First-principles data

Calculations on Al<sub>4</sub>PNSb<sub>2</sub> [P-4m2, No. 115] with HSE06 hybrid DFT yield a bulk modulus K of 80 GPa.